Computed values

ZrScN₂ (R3̄m) | DFT (r2SCAN) | density 5.82 g/cm³ | energy above competing phases 11 meV/atom | cohesive energy 6.92 eV/atom | states at Fermi level 0.24 per eV per atom